Computed values

[r2SCAN meta-GGA] monoclinic Mg₄Co (C2/c), (001) slab, 7.8 Å film: net magnetic moment = 0.2 μB per atom
[HSE06 hybrid DFT] monoclinic LaCu₂F₆ (C2/m), (110) slab, 11.1 Å film: net magnetic moment = 0.1 μB per atom
[PBEsol+SOC] Gd2S3 (Pnma): net magnetic moment = 2.8 μB per atom
[r²SCAN+SOC] rhombohedral Li₂OsCl₆ (R3̄), 2D form, 1 layer: net magnetic moment = 0.2 μB per atom